Simulation summary

| Crystal | Space group | System | Functional | Remark | Result |
|---|---|---|---|---|---|
| potassium diiodoaurate(I) | P63/mmc | - | HISS+SOC | - | effective mass of electrons 0.48 m_0 |
| Tl2SrPbBr6 | R3 | - | SevenNet-l3i5 (machine-learned potential) | - | shear modulus (VRH average) 4.98 GPa; aggregate Young's modulus Y (VRH) 13.69 GPa; Γ-point frequency of the computational cell's topmost phonon branch 128.9 1/cm; Poisson's ratio (Hill) 0.375; polycrystalline longitudinal sound velocity 2.270 km s⁻¹; polycrystalline shear wave velocity 1.014 km s⁻¹ |
| Pb3Ge2Se2Te3 | R3m | - | HSE | - | calculated direct band gap 1.101 eV |
| Co3Si | P63/mmc | uniaxially strained by -2.4% along [0001] | HISS | without LO-TO splitting | top zone-centre optical mode 405 1/cm |